delafossite LaCuO2 (R-3m), Pd substituting for Cu, 1 in 8; HSE12; cell spin magnetic moment: 1 μB; largest single-site spin moment (m_max): 0.715 μB
InGa7PSb7 (Cm), neutral Sb vacancy (site 1 of 7), 32-atom cell; HSE06; theoretical gap between the highest occupied and lowest unoccupied levels: 0.000 eV